First-principles data

Formula; Case; Theory; Remark; Fraction of carriers in layer 3 from the bottom at an electron density of 1×10¹³ cm⁻²; Fraction of carriers in layer 4 from the bottom at an electron density of 1×10¹³ cm⁻²; Fraction of carriers in layer 1 from the bottom at an electron density of 3×10¹³ cm⁻²; Fraction of carriers in layer 2 from the bottom at an electron density of 3×10¹³ cm⁻²; Fraction of carriers in layer 3 from the bottom at an electron density of 3×10¹³ cm⁻²; Fraction of carriers in layer 4 from the bottom at an electron density of 3×10¹³ cm⁻²
van der Waals stack of 4 MoS₂ layers ordered AbA, BcB, CaC, AbA from the bottom up; sites lettered from the bottom, anions in capitals, doped by two symmetric gates, carriers at 300 K, atoms held fixed; DFT (LDA); not checked against measurements; 0.21; 0.06; 0.34; 0.33; 0.23; 0.11